Formula; Case; Method; Remark; Log10 of the reaction probability per collision from the gas (300 °C, if the layer doesn't block it)
decomposition of *(CH3)2NNH2 to *N(CH3)2 and *NH2 on CO-modified Ir(111) (CO coverage 7.8 nm⁻²); 1.03 nm² cell; harmonic transition-state theory on optB88-vdW//rev-vdW-DF2; "the same calculation in rev-vdW-DF2 missed its lab check on clean surfaces' barriers; the layer rearranges into a higher form than its reference, and a lower one may exist; any barrier to entering the layer is left out; may be too fast, as any rise to the separated fragments isn't counted"; -1.2
reaction HCOOH* → HCO* + OH* on Ru(0001) precovered with 1.3 hfac per nm²; 1.59 nm² cell, hfac: hexafluoroacetylacetonate; harmonic transition-state theory on RPBE//rev-vdW-DF2; any barrier to entering the layer is left out; -8.3